Simulation summary

Calculations on PbGe3S4 [Pmmm] with SevenNet-0 (machine-learned potential) (remark: without LO-TO splitting) yield a highest zone-center phonon of 233 cm-1. With SevenNet-0+D3(BJ) (machine-learned potential), we obtain for LiNO3 [R-3c] (+0.5% [1-100] uniaxial strain) an energy relative to the unstrained cell of 0.068 meV/atom and a uniaxial stress, positive in tension of 0.450 GPa. Calculations on Al5GaP5As [Pmm2] with HSE06 yield a computed band gap of 2.12 eV. With GGA-PBEsol, we obtain for AuRhGeS4 [Imma] ((100)-plane biaxial strain: -2.25%, cell clamped out of plane) (remark: doubtful: two programs disagree under PBEsol) an energy relative to the unstrained cell of 15.67 meV/atom. With r²SCAN+D3(BJ), we obtain for C4H8N2O3 [P21] (at 3 GPa) an electron effective mass of 2.86 m_e. Calculations on HfTaGe [P4/nmm] with LDA (remark: doubtful: it includes the strain energy of another functional's geometry) yield a formation energy of -0.59 eV/atom. With LDA, we obtain for FeTi2Si2 [C2/m] a formation energy of -0.83 eV/atom. With GGA-PBEsol, we obtain for NaLi3Nb4O12 [Im-3m] a formation energy of -2.53 eV/atom. Calculations on Mg6MnAs2 [P-62m] (42% unlike-species pairs, P-62m ordering) with HSE06 (remark: not the ground state) yield a magnetic moment of 0.45 μB/atom. Calculations on GeS2 [I-42d] (biaxially strained by +2% in the (100) plane) with LDA yield an electron effective mass of 0.73 m_e. With PBEsol+DMFT, we obtain for α-TiPd a computed band gap of 0.00 eV. With HSE06, we obtain for In3Al3P4As2 [P3m1] (biaxially strained by +3% in the (0001) plane) a volume of 24.9 Å³/atom. Calculations on CsMg3CdAs3 [Pmm2] with GGA-PBEsol yield a hole mass (harmonic mean over directions) of 1.313 m_e, a shear modulus (Hill average) of 18.78 GPa, a Young's modulus (Hill average) of 46.40 GPa, a Poisson's ratio (Hill average) of 0.235 and a longitudinal speed of sound in a polycrystal of 3.571 km/s. With mBEEF, we obtain for Co4AgIr [P4/mmm] a formation energy of 0.11 eV/atom. With LDA, we obtain for Ti2CoAl5 [P4/mmm] (external pressure of 4.5 GPa) a computed band gap of 0.00 eV. With GGA-PBEsol, we obtain for PtPd2Ga [P4/mmm] an elastic constant C13 of 182.2 GPa, an elastic constant C33 of 268.6 GPa, an elastic constant C44 of 91.67 GPa, a Poisson's ratio (Hill average) of 0.360, a longitudinal speed of sound in a polycrystal of 4.638 km/s and a transverse speed of sound in a polycrystal of 2.169 km/s. With evGW0@r²SCAN, we obtain for C2H12F6N2Si [C2/c] a computed smallest direct gap of 11.81 eV. Calculations on YSc2InC [P4/mmm] with GGA-PBEsol yield a density of states within about 0.2 eV of the Fermi level of 0.221 states/eV per atom, a shear modulus (Hill average) of 78.12 GPa, a Young's modulus (Hill average) of 184.8 GPa, an elastic constant C11 of 204.6 GPa, an elastic constant C12 of 55.89 GPa and an elastic constant C13 of 33.76 GPa. With r²SCAN+rVV10, we obtain for C10H8N2S2 [P21/c] (external pressure of 3 GPa) (remark: doubtful) a hole mass (harmonic mean over directions) of 1.246 m_e. Calculations on Y2Au5P2 [P4/mmm] with HSE06 yield a computed band gap of 0.00 eV. In the lab, Mg2SnO4 (Fd-3m) shows a density of 4.74 g/cm³. With HSE06, we obtain for Mg2SnO4 [Cmc21] a density of 5.149 g/cm³, a mean distance to the nearest neighbour of 2.050 Å, a lattice constant a of 3.001 Å, a lattice constant b of 9.906 Å, a lattice constant c of 10.04 Å and a mean distance from the Sn site to its 6 nearest neighbours of 2.073 Å. Calculations on YMnCuP2 [I-4m2] with MACE-MPA-0 (machine-learned potential) (remark: not the ground state) yield a shear modulus (Hill average) of 53.98 GPa, a Young's modulus (Hill average) of 135.9 GPa, an elastic constant C11 of 185.8 GPa, an elastic constant C12 of 84.09 GPa, an elastic constant C13 of 57.28 GPa and an elastic constant C33 of 113.5 GPa. With HSE06, we obtain for TiNb2Pt4Al [R-3m] (remark: doubtful: the cell is unstable against strain in DFT) a bulk modulus of 205 GPa. Calculations on Co2PtAl3 [P4/mmm] with rev-vdW-DF2 (remark: without LO-TO splitting) yield a highest zone-center phonon of 377 cm-1. Calculations on Sc2GeCl2 [R-3m] with r²SCAN+D3(BJ) yield a density of states within about 0.2 eV of the Fermi level of 0.148 states/eV per atom. Calculations on Y5ScPt3Pd3 [Imm2] with GGA-PBEsol yield a volume of 20.1 Å³/atom. Calculations on COS [R3m] with DD-RSH-CAM yield a computed smallest direct gap of 8.535 eV. Calculations on ZnNi5 [Cmmm] (+1.5% [100] uniaxial strain) with r²SCAN yield a density of states within about 0.2 eV of the Fermi level of 0.954 states/eV per atom, a spin polarisation near the Fermi level of -60.91 % and a largest spin moment on one atom of 0.561 μB. With LDA+SOC, we obtain for NiTeO [P4/nmm] a density of states within about 0.4 eV of the Fermi level of 0.757 states/eV per atom. With HSE06+D3, we obtain for C24H20Si [P-421c] (biaxially strained by +0.5% in the (110) plane) a strain normal to the (110) plane of -1.317 %. With r²SCAN+rVV10, we obtain for Cd3STe2 [Imm2] (biaxially strained by -3% in the (001) plane) a computed smallest direct gap of 0.892 eV. With GGA-PBEsol, we obtain for Cs2AgBiBr6 double perovskite (biaxially strained by -1.2% in the (001) plane) a density of 5.114 g/cm³, a mean distance to the nearest neighbour of 2.976 Å, a shortest distance from Ag to its first shell of neighbours of 2.704 Å, a longest distance from Ag to its first shell of neighbours of 2.800 Å and a strain normal to the (001) plane of 0.930 %.